Formula	Space group	Case	Method	Remark	Result	expt.
monoclinic In₅PAs₄	Cm, no. 8	Te_As defect (site 1 of 4), 1/12 substitution	PBE	-	calculated highest occupied to lowest unoccupied eigenvalue gap 0.000 eV	-
W2MoGeSi5	Cm	neutral Si vacancy (next to 1 Ge, 1 Mo, 4 Si and 4 W), 27-atom cell, from the pure elements	PBEsol	doubtful: it includes the strain energy of another functional's geometry	ΔE_f 3.02 eV	-
trigonal Al₂CS	P3m1, no. 156	-	PBEsol	-	formation enthalpy -0.44 eV/atom	-
monoclinic Ga₆AlAs₇	Cm, no. 8	neutral V_As defect (site 6 of 7), 42-atom supercell, referenced to the pure elements	rSCAN	doubtful: it includes the strain energy of another functional's geometry	ΔE_f 3.66 eV	-
monoclinic TiW₄	C2/m, no. 12	(100) slab, 6.5 Å slab	PBE	-	mean nearest-neighbour (NN) spacing 2.612 angstrom; vertical distance between the film's topmost and bottommost nuclei 4.842 angstrom; min. internuclear distance 2.571 angstrom	-
VMoN2	P-6m2	Sn substituting for Mo, 1 in 8	MACE-MPA-0 (machine-learned potential)	-	substitution energy E_sub 4.20 eV	-
Sn2PbSi	R3m	(11-20) surface, 4.5 Å film	r2SCAN	-	electron work function 4.34 eV	-
hexagonal HfVN₂	P6̄m2, no. 187	(112̄0) slab, 8.8 Å slab	PBEsol	-	electron work function 3.88 eV	-
rutile-type VF₂	-	neutral Hᵢ defect, 24-atom supercell	PBE	doubtful	largest local magnetic moment (spin contribution) 2.687 μB	-
Hf2ZrC3	P-3m1	(10-10) surface, 5.7 Å film	PBEsol	-	electron work function 4.11 eV	-
B2 NiMn	Pm-3m	(110) surface, 8.3 Å film	vdW-DF-cx	-	mean density of states in a window of roughly ±0.2 eV centred on E_F 0.620 states/eV per atom; spin polarisation of the electronic states near the Fermi level -20.86 %; largest local magnetic moment (spin contribution) 3.736 μB	-
orthorhombic CoPtGeSi	Pmc2₁, no. 26	(010) slab, 6.0 Å slab	r2SCAN	-	electron work function 4.60 eV	-
monoclinic CuClBr	Cm, no. 8	nanosheet, 2 monolayers	PBE+D3(BJ)	-	mean nearest-neighbour (NN) spacing 2.332 angstrom; separation of the outermost nuclei along the surface normal 8.580 angstrom; average interlayer spacing 5.712 angstrom	-
tetragonal Cd₂SSe	P4/nmm, no. 129	(100) slab, 6.0 Å slab	r2SCAN	-	surface energy σ 0.78 J m-2	-
orthorhombic HfTiCSi	Pmn2₁, no. 31	(100) slab, 4.6 Å slab	PBEsol	-	mean nearest-neighbour (NN) spacing 2.162 angstrom; vertical distance between the film's topmost and bottommost nuclei 2.916 angstrom; min. internuclear distance 1.882 angstrom	-
orthorhombic Sc₄InN₅	Immm, no. 71	(010) slab, 9.0 Å slab	LDA	-	IP 4.21 eV	-
Heusler MnCo₂Si	-	-	revPBE	doubtful	mean density of states in a window of roughly ±0.2 eV centred on E_F 0.290 states/eV per atom; spin polarisation of the electronic states near the Fermi level 99.66 %	-
rock-salt AgCl	Fm-3m	(001) surface, 8.4 Å film	PBE0@PBE	-	calculated VBM–CBM gap 3.38 eV	bulk AgCl (Fm-3m): band gap 3.25 eV (indirect)
BaHgPb	C2/m	-	PBEsol	-	formation enthalpy -0.57 eV/atom	-
anticotunnite Na₂S	-	neutral Naᵢ defect, 24-atom cell, S-rich growth conditions	PBE+D3(BJ)	doubtful: it includes the strain energy of another functional's geometry	ΔE_f 3.67 eV	-
tetragonal Cd₅S₂Se₂Te	I4̄m2, no. 119	(100) slab, 4.3 Å slab	PBEsol	-	surface energy σ 0.29 J m-2	-
orthorhombic TaMo₂	Fmmm, no. 69	(110) slab, 3.9 Å slab	EAM (force field)	-	surface energy σ 2.53 J m-2	-
rhombohedral ScGaO₃	R3c, no. 161	-	PBE	-	calculated largest spacing between adjacent energy levels near the Fermi level 3.568 eV; calculated highest occupied to lowest unoccupied eigenvalue gap 3.568 eV	-
rhombohedral Ti₂CO	R3̄m, no. 166	(112̄0) slab, 7.5 Å slab	PBEsol	-	mean density of states in a window of roughly ±0.2 eV centred on E_F 0.456 states/eV per atom	-
triclinic Si₂CGe	P1, no. 1	As_Ge defect (site 3 of 3), 1/6 substitution	PBEsol	-	substitution energy E_sub 0.05 eV	-
pyrite-type NiAs₂	-	-	PBEsol	-	density 7.454 g/cm3; mean nearest-neighbour (NN) spacing 2.368 angstrom; cell length a 5.706 angstrom; Ni–neighbour distance averaged over the 6 closest atoms 2.368 angstrom	density 7.24 g/cm³ (pyrite, 298 K), a = 5.763 Å (pyrite, 298 K)
cubic Li₂AgPb	F4̄3m, no. 216	(110) slab, 7.0 Å slab	PBEsol	-	surface energy σ 0.74 J m-2	-
CdSe	Fm-3m	(001) surface, 14.2 Å film	PBEsol	-	mean nearest-neighbour (NN) spacing 2.764 angstrom; vertical distance between the film's topmost and bottommost nuclei 11.41 angstrom; min. internuclear distance 2.713 angstrom	-
L10 NiPt	P4/mmm	-	rev-vdW-DF2	doubtful: it includes the strain energy of another functional's geometry	formation enthalpy -0.08 eV/atom	Pt0.5Ni0.5 (alloy, Fm-3m): formation enthalpy -9.264 kJ/mol (298 K, solid solution, from solid Pt and Ni)
IrCuAl2	P4/mmm	(110) surface, 6.3 Å film	PBE	-	electron work function 4.65 eV	-
tetragonal MgCd₄S₄Te	I4̄m2, no. 119	(100) slab, 8.6 Å slab	LAK	-	IP 5.47 eV	-
trigonal PtSeTe	P3m1, no. 156	(112̄0) slab, 7.9 Å slab	PBE	-	mean density of states in a window of roughly ±0.2 eV centred on E_F 0.670 states/eV per atom	-